Simulation summary

[r2SCAN] sodium cadmium germanide NaCdGe in P21/c, no. 14, (10-1) face: γ_surf = 0.47 J m⁻²
[r2SCAN+D4] GeSiTe3 in P-31m, no. 162, (10-13) face: γ_surf = 0.22 J m⁻²
[r2SCAN] Be8Sn7SiAs16 in I-4, no. 82, (102) face (remark: may be polar): γ_surf = 0.89 J m⁻²
[r2SCAN] YAg16In7B8S32 in I-4, (101) surface: γ_surf = 0.30 J m⁻²
[r2SCAN] Heusler Co2HfAl, (331) face: γ_surf = 2.61 J m⁻²
[r2SCAN] titanium tin antimonide Ti12SnSb3 in Pmmm, no. 47, (103) face: γ_surf = 1.68 J m⁻²
[r2SCAN+rVV10] B33 ZrPt, (110) face: γ_surf = 2.22 J m⁻²
[RPBE] molybdenum selenide Mo3Se4 in R-3, no. 148, (21-31) face: γ_surf = 0.21 J m⁻²
[r2SCAN] V6PdGa intermetallic in Pm-3, no. 200, (100) face: γ_surf = 2.37 J m⁻²
[r2SCAN] gadolinium yttrium iron oxide GdY3Fe4O12 in Pm, no. 6, (010) face: γ_surf = 1.64 J m⁻²
[r2SCAN] HfPd in Cmcm, (111) surface: γ_surf = 1.69 J m⁻²
[r2SCAN] iron rhodium silicide Fe3Rh4Si in I4/mmm, no. 139, (112) face: γ_surf = 2.15 J m⁻²
[r2SCAN] Sc3AsTe3 in I4132, (310) surface: γ_surf = 0.49 J m⁻²
[r2SCAN] Ti4Ta2Nb5 intermetallic in P-1, no. 2, (023) face: γ_surf = 2.09 J m⁻²
[r2SCAN+rVV10] C6O3N6 in P21, (001) surface: γ_surf = 0.14 J m⁻²
[r2SCAN+rVV10] CuAu-type In0.5Ga0.5As, (001) face: γ_surf = 0.90 J m⁻²